| Compound | System | Functional | Cd(central)–Te(leaving) Wiberg index | IAO charge on the central Cd atom [e] | IAO partial charge of the leaving tellurium atom [e] |
|---|---|---|---|---|---|
| the second transition state in the aqueous oxidation of the Cd-Te bond of Cd(OH)(H2O)2-TeH (a cluster model of CdTe) by H2O2 | 3 further explicit waters, etchant at 1 mol/L, multistep oxidation; at this point: H transfer | ωB97M-V/SMD//B3LYP-D4 | 0.38 | 1.44 | 0.62 |